{"formula": "BaSr2Al2As4", "sg": "C2/m", "xc": "r²SCAN+rVV10 shifted to the HSE06 gap", "refractive index at 589 nm (along b)": 3.18, "refractive index at 589 nm (at 7° from c)": 3.34, "refractive index at 589 nm (nearly perpendicular to the bc plane)": 3.45}
{"formula": "C22H24O6S2", "sg": "P-1, No. 2", "xc": "r²SCAN+rVV10 shifted to the HSE06 gap", "refractive index at 589 nm (at 29° from b)": 1.65, "refractive index at 589 nm (at 29° from c)": 1.80, "refractive index at 589 nm (at 47° from a)": 1.95}
{"formula": "C2H2AgN7O4", "sg": "P2_12_12_1, No. 19", "xc": "r²SCAN+rVV10 shifted to the HSE06 gap", "refractive index at 589 nm (along a)": 1.89, "refractive index at 589 nm (along b)": 2.06, "refractive index at 589 nm (along c)": 1.78}
{"formula": "Hf2N2O", "sg": "P2_1/m, No. 11", "xc": "r²SCAN shifted to the HSE06 gap", "refractive index at 589 nm (perpendicular to the ab plane)": 2.49, "refractive index at 589 nm (along b)": 2.80, "refractive index at 589 nm (along a)": 2.96}